DFT results

Compound, Symmetry, System, Method, Remark, Result
atomic Si adsorbed on the Lu-terminated (010) facet of LuSi (structure type CrB), -, "lowest-energy termination, no surface reconstruction", PBEsol + transition-state theory with r2SCAN vibrations, the same calculation in r2SCAN missed its lab check on pure metals' adatoms; this ideal face wouldn't be stable in equilibrium, "log10 D of the defect itself, not weighted by its concentration, in cm²/s at 300 °C along [001] -12.1"
Ni2Al3, P-3m1, Ni vacancy, PBEsol + transition-state theory with r2SCAN vibrations, the same calculation in r2SCAN missed its lab check on diffusion in compounds, "log10 D_defect (cm²/s) at 300 °C, in-plane (⊥ c) -22.8"